At the r²SCAN level, W8Al3Ga in Immm shows a ρ of 14.46 g cm⁻³, a ⟨d_NN⟩ of 2.686 angstrom, a lattice constant a of 4.613 angstrom, a lattice constant b of 8.736 angstrom, a unit cell dimension c of 9.239 angstrom and a mean Al–neighbor distance (10 nearest neighbors) of 2.785 angstrom. At the r²SCAN level, Sn2Ge3C5Si2 in P1 shows a ρ of 5.421 g cm⁻³, a ⟨d_NN⟩ of 1.909 angstrom, a lattice constant a of 5.915 angstrom, a lattice constant b of 5.961 angstrom, a unit cell dimension c of 6.040 angstrom and a mean Ge–neighbor distance (4 nearest neighbors) of 2.147 angstrom. At the r²SCAN level, K3Ag3Bi2 in R-3m shows a ρ of 5.553 g cm⁻³, a ⟨d_NN⟩ of 3.147 angstrom, a lattice constant a of 6.196 angstrom, a unit cell dimension c of 23.18 angstrom and a mean bond length between the Bi site and its 3 nearest neighbours of 2.810 angstrom. At the r²SCAN level, Mg5STe4 in R3m shows a ρ of 3.513 g cm⁻³, a ⟨d_NN⟩ of 2.687 angstrom, a lattice constant a of 4.454 angstrom and a mean bond length between the Mg site and its 4 nearest neighbours of 2.735 angstrom.